Simulation summary

Crystal & Space group & System & Method & Remark & Result \\
\hline
CS14 & No. 166 & - & r²SCAN+D3(BJ) & - & hole mass (harmonic mean over directions) 2.556 m_e \\
Mg2AgO6I & No. 146 & ordered, space group R3, 62% unlike pairs & DFT-HSE06 & doubtful: it includes the strain energy of another functional's geometry & energy relative to the R3 order with 100% unlike pairs 160.8 meV/atom \\
InV4NiSe8 & No. 216 & - & PBEsol+DMFT & - & largest lasting moment of a d shell in the paramagnet 1.242 μB; largest instantaneous moment of a d shell 2.173 μB; mass enhancement of the quasiparticles 2.755 \\
In3GaAl2Sb6 & No. 8 & ordered, space group Cm, 50% unlike pairs & DFT-HSE06 & - & density 5.185 g/cm³; mean distance to the nearest neighbour 2.719 Å; lattice constant a 15.57 Å; lattice constant b 8.968 Å; lattice constant c 13.45 Å; β of the conventional cell 125.2 ° \\